{"formula": "YRu2GeSi", "sg": "I4mm", "case": "(100) surface, 4.2 Å film", "xc": "optB88-vdW", "remark": "doubtful: it includes the strain energy of another functional's geometry", "surface energy [J m-2]": 2.07}
{"formula": "trigonal Co2Ga2Sn(0001) surface", "sg": "P-3m1, no. 164", "case": "14.6 Å film", "xc": "MACE-MPA-0 (machine-learned potential)", "surface energy [J m-2]": 1.42}
{"formula": "rhombohedral Ti2RhC(11-20) surface", "sg": "R-3m, no. 166", "case": "5.9 Å film", "xc": "r2SCAN+SOC", "remark": "doubtful: it includes the strain energy of another functional's geometry", "surface energy [J m-2]": 2.42}
{"formula": "YAg8", "sg": "I4/mmm", "case": "(110) surface, 18.6 Å film", "xc": "HISS", "remark": "doubtful: it includes the strain energy of another functional's geometry", "surface energy [J m-2]": 0.83}
{"formula": "rhombohedral NbAu4(10-11) surface", "sg": "R-3m, no. 166", "case": "10.0 Å film", "xc": "r²SCAN", "surface energy [J m-2]": 1.12}
{"formula": "tetragonal Ti4NbGa3(101) surface", "sg": "I4/mcm, no. 140", "case": "9.0 Å film", "xc": "HSE06", "remark": "doubtful: it includes the strain energy of another functional's geometry", "surface energy [J m-2]": 2.01}
{"formula": "monoclinic Mg2GeSiO6(010) surface", "sg": "P2_1/c, no. 14", "case": "5.0 Å film", "xc": "r²SCAN", "surface energy [J m-2]": 1.33}
{"formula": "orthorhombic BaAu2P4(100) surface", "sg": "Fddd, no. 70", "case": "4.9 Å film", "xc": "r²SCAN", "remark": "doubtful: it includes the strain energy of another functional's geometry", "surface energy [J m-2]": 0.84}